Computed values

[rev-vdW-DF2] Ni(dmap)2 adsorbed on Ni/Si-terminated NiSi(111) precovered with 7.8 Ni per nm², 1.54 nm² cell, dmap: 1-dimethylamino-2-propoxide: shortest Ni-Ni bond length at the adsorbate/surface interface = 2.41 angstrom, closest Ni(ads)–Si(surf) contact = 2.56 angstrom, closest O(ads)–Ni(surf) contact = 1.91 angstrom, closest O(ads)–Si(surf) contact = 1.78 angstrom, length of the C–C bond in the adsorbed state = 1.52 angstrom, d_max(Ni-O) within the adsorbate = 1.95 angstrom
[rev-vdW-DF2] Ni(iPr-amd)2 adsorbed on Al/Ni-terminated NiAl(110) precovered with 3.0 C2H5 per nm², 1.64 nm² cell, iPr-amd: N,N'-diisopropylacetamidinate: shortest Ni-Ni bond length at the adsorbate/surface interface = 2.66 angstrom, closest Ni(ads)–Al(surf) contact = 2.66 angstrom, closest N(ads)–Al(surf) contact = 1.98 angstrom, length of the longest C-C bond within the adsorbed species = 1.54 angstrom, d_max(Ni-N) within the adsorbate = 2.27 angstrom, d_max(C-N) within the adsorbate = 1.51 angstrom